DFT results

[r2SCAN] Ni7Ga (#139) (remark: doubtful): polycrystalline shear modulus in the Voigt-Reuss-Hill approximation = 94.58 GPa, aggregate Young's modulus Y (VRH) = 246.1 GPa, second-order elastic constant C11 = 284.0 GPa, second-order elastic constant C12 = 167.8 GPa, second-order elastic constant C13 = 168.5 GPa, second-order elastic constant C33 = 279.5 GPa
[EAM (force field)] Fe3Au8 (C2/m), on the lattice of Fe3Pd8: polycrystalline shear modulus in the Voigt-Reuss-Hill approximation = 50.77 GPa, aggregate Young's modulus Y (VRH) = 142.8 GPa, Hill-averaged Poisson ratio = 0.406, longitudinal wave speed cL in a polycrystal = 4.123 km s⁻¹, speed of sound (shear waves, polycrystal) = 1.640 km s⁻¹, Debye temperature ΘD from the average sound velocity = 229.8 K
[PET-OMAD-S (machine-learned potential)] Y4AlBi5 (I4/m): polycrystalline shear modulus in the Voigt-Reuss-Hill approximation = 26.19 GPa, aggregate Young's modulus Y (VRH) = 67.74 GPa, second-order elastic constant C11 = 108.8 GPa, second-order elastic constant C12 = 30.25 GPa, second-order elastic constant C13 = 18.75 GPa, second-order elastic constant C33 = 139.1 GPa
[MACE-MPA-0 (machine-learned potential)] MnFe3Co2Ni2 (#38): polycrystalline shear modulus in the Voigt-Reuss-Hill approximation = 57.17 GPa, aggregate Young's modulus Y (VRH) = 150.2 GPa, Hill-averaged Poisson ratio = 0.314, longitudinal wave speed cL in a polycrystal = 5.068 km s⁻¹, speed of sound (shear waves, polycrystal) = 2.639 km s⁻¹, Debye temperature ΘD from the average sound velocity = 388.7 K
[PBEsol] Ca2SSe (I-42d): polycrystalline shear modulus in the Voigt-Reuss-Hill approximation = 5.38 GPa, aggregate Young's modulus Y (VRH) = 15.41 GPa, second-order elastic constant C11 = 41.65 GPa, second-order elastic constant C12 = 36.69 GPa, second-order elastic constant C13 = 36.68 GPa
[PET-OMAD-S (machine-learned potential)] Pd5InSb (#123): polycrystalline shear modulus in the Voigt-Reuss-Hill approximation = 51.33 GPa, aggregate Young's modulus Y (VRH) = 138.2 GPa, second-order elastic constant C11 = 194.8 GPa, second-order elastic constant C12 = 115.5 GPa, second-order elastic constant C13 = 133.8 GPa, second-order elastic constant C33 = 195.5 GPa
[PET-OMat-S (machine-learned potential)] Mg8S3Se4Te (#123): polycrystalline shear modulus in the Voigt-Reuss-Hill approximation = 40.90 GPa, aggregate Young's modulus Y (VRH) = 99.94 GPa, second-order elastic constant C11 = 116.1 GPa, second-order elastic constant C12 = 30.49 GPa, second-order elastic constant C13 = 32.74 GPa, second-order elastic constant C33 = 114.5 GPa
[PET-OMat-S (machine-learned potential)] LiYbAg2P2 (P-3m1): polycrystalline shear modulus in the Voigt-Reuss-Hill approximation = 30.91 GPa, aggregate Young's modulus Y (VRH) = 82.04 GPa, second-order elastic constant C11 = 165.0 GPa, second-order elastic constant C12 = 66.02 GPa, second-order elastic constant C13 = 40.60 GPa, second-order elastic constant C33 = 109.9 GPa
[r2SCAN] Mg2Co2Sn (#127) (remark: doubtful): polycrystalline shear modulus in the Voigt-Reuss-Hill approximation = 27.91 GPa, aggregate Young's modulus Y (VRH) = 74.67 GPa, second-order elastic constant C11 = 123.5 GPa, second-order elastic constant C12 = 83.40 GPa, second-order elastic constant C13 = 42.53 GPa, second-order elastic constant C33 = 115.0 GPa
[MACE-MPA-0 (machine-learned potential)] FeCoO4 (#44): polycrystalline shear modulus in the Voigt-Reuss-Hill approximation = 51.72 GPa, aggregate Young's modulus Y (VRH) = 135.1 GPa, Hill-averaged Poisson ratio = 0.306, longitudinal wave speed cL in a polycrystal = 6.085 km s⁻¹, speed of sound (shear waves, polycrystal) = 3.218 km s⁻¹, Debye temperature ΘD from the average sound velocity = 498.6 K
[rev-vdW-DF2] MnPtS4 (C2/m): polycrystalline shear modulus in the Voigt-Reuss-Hill approximation = 30.55 GPa, aggregate Young's modulus Y (VRH) = 74.74 GPa, maximum site-projected spin moment = 2.771 Bohr magnetons, Hill-averaged Poisson ratio = 0.223
[SevenNet-0 (machine-learned potential)] BaTl2Se2O8 (#166): polycrystalline shear modulus in the Voigt-Reuss-Hill approximation = 2.64 GPa, aggregate Young's modulus Y (VRH) = 7.41 GPa, second-order elastic constant C11 = 24.92 GPa, second-order elastic constant C12 = 23.22 GPa, second-order elastic constant C13 = 5.13 GPa, second-order elastic constant C33 = 12.46 GPa